{"formula": "AgBiSCl2", "sg": "Cmcm", "xc": "DFT (PBE)", "net magnetic moment μ [μB/atom]": 0.0}
{"formula": "wurtzite-derived Mg2PN3", "xc": "hybrid DFT (HSE06)", "net magnetic moment μ [μB/atom]": 0.0}
{"formula": "CaMn2Sn2 intermetallic", "sg": "I4/mmm, tetragonal", "xc": "DFT (r2SCAN)", "net magnetic moment μ [μB/atom]": 0.0}
{"formula": "iron iridium hydride (Fe2IrH)", "sg": "P-3m1, trigonal", "xc": "DFT (r2SCAN)", "net magnetic moment μ [μB/atom]": 0.0}